Calculated properties

According to HSE12s, neutral antisite Cu on the In sublattice in Cu₄GdIn (F4̄3m) (24-atom simulation cell) (remark: doubtful) has a largest spin moment on one atom of 6.941 μB. At the DFT-PBEsol level, a neutral Pd vacancy in PdZnF4 (I-4) (24-atom cell) shows a largest spin moment on one atom of 0.379 μB. At the DFT-PBEsol level, substitutional P on the O site in FHMgO (Pnma) (sublattice concentration 1/8) (remark: doubtful: two programs disagree under PBEsol) shows a largest spin moment on one atom of 0.352 μB. According to SCAN+rVV10, the Gd₂Ge₂O₇(110) surface (C2/m) (t_film = 16.6 Å) has a largest spin moment on one atom of 6.833 μB. According to PBEsol+U, the F₆NiPd(112̄0) surface (R3̄) (t_film = 9.8 Å) has a largest spin moment on one atom of 1.812 μB. According to mBEEF, substitutional Ba on the K site (next to 4 F and 2 H) in FHK₂ (P4/mmm) (sublattice concentration 1/16) has a largest spin moment on one atom of 0.103 μB. At the DFT (r2SCAN) level, the (110) surface of Cs2NaCrF6 (Fm-3m) (6.1 Å film) shows a largest spin moment on one atom of 2.509 μB. At the HSE06+SOC level, F₆MoZn (C2/m) shows a largest spin moment on one atom of 1.738 μB and a largest orbital moment on one atom, in size of 0.191 μB.